Calculated properties

Formula; Functional; Remark; Electron barrier [eV]; Hole barrier [eV]
Cr3Ga on O-terminated diamond(111); r2SCAN with HSE06 band edges; this method failed its lab check; 2.61; 2.69
film of HfO2 on InP; r2SCAN with hybrid band edges; "a learned potential made the glass; this method failed its lab check"; 2.655; 2.249